RhTi3 [Fm-3m, #225] by HSE06 hybrid DFT (remark: not the ground state) -> highest spin magnetic moment among all atomic sites 1.586 μB, ν_VRH 0.289, aggregate compressional wave velocity V_P 6.296 km s⁻¹, polycrystalline transverse sound velocity 3.432 km s⁻¹, Debye temperature from elastic constants 455.2 K
InMnVH6 [P312] by DFT (PBEsol) -> net magnetic moment μ 0.1 μB per atom
BiMgPbH [P4/nmm, #129], constrained to the BaMgBiH lattice by DFT (PBEsol) -> DOS near E_F (about ±0.2 eV) 0.113 states/eV per atom
AlGaNiPd [P4mm, #99] by SevenNet-l3i5 (machine-learned potential) (remark: doubtful: it relaxed to a cell whose proportions differ from the given one's by over 8%) -> lowest optical phonon frequency at Γ (imaginary shown as negative) 70.76 1/cm
IrAlF6 [R-3, #148] by r2SCAN meta-GGA -> mean atomic volume 11 Å³/atom
Sn2InNi3 [P6/mmm, #191] by DFT (PBEsol) -> DOS near E_F (about ±0.2 eV) 0.375 states/eV per atom, arithmetic mean of the Voigt and Reuss shear moduli 58.10 GPa, Hill Young's modulus E_H 151.3 GPa, elastic tensor component C11 201.6 GPa, elastic tensor component C12 101.8 GPa, elastic tensor component C13 73.74 GPa
Al2In5P4As3 [R3m, #160], biaxially strained by +2.4% in the (0001) plane by HISS -> theoretical smallest valence-to-conduction band gap at the same k-point 1.651 eV, strain-induced change in total energy 13.91 meV per atom, mean biaxial stress (tension positive) 3.616 GPa
CaSrNBr [P-3m1, #164] by r²SCAN+rVV10+SOC (remark: doubtful) -> harmonic average of the effective mass of holes over crystal directions 4.435 mₑ
HgAg2GeTe2S2 [C2, #5] by r2SCAN meta-GGA -> mean atomic volume 27 Å³/atom
Ti2VSiC4 [P3m1, #156] by WC -> DOS near E_F (about ±0.2 eV) 0.351 states/eV per atom
Pd3Zn6Ir2Ru [Cmmm, #65] by r2SCAN meta-GGA -> mean atomic volume 14 Å³/atom
AuCuTlRbI4 [C2, #5] by r2SCAN meta-GGA -> lowest optical phonon frequency at Γ (imaginary shown as negative) 19.46 1/cm
Y6Ge3Se2S [C2/m, #12], biaxially strained by +0.75% in the (001) plane by SevenNet-l3i5 (machine-learned potential) -> lowest optical phonon frequency at Γ (imaginary shown as negative) 71.75 1/cm
ordered Li3Sb0.5As0.5 [P4/mmm, #123] by RPA@r²SCAN (remark: doubtful: it includes the strain energy of another functional's geometry) -> alloy formation enthalpy from the Fm-3m parent compounds Li3Sb and Li3As 11.04 meV per atom
MgP2O6 [P-31m] by DFT (PBEsol) -> lowest optical phonon frequency at Γ (imaginary shown as negative) 282.6 1/cm, relative permittivity ε_r (electronic contribution, averaged over directions) 3.205, mean phonon thermal conductivity κ_ph at a temperature of 300 K 34.15 W/(m·K), κ_L perpendicular to c at 300 K 44.66 W/(m·K), lattice thermal conductivity κ_L along c at 300 K 13.13 W/(m·K), isotropic average of the lattice thermal conductivity tensor at 300 K in the absence of isotopic disorder 34.94 W/(m·K)
MoCrCa2O8 [I-4m2, #119] by vdW-DF2 -> mean atomic volume 15 Å³/atom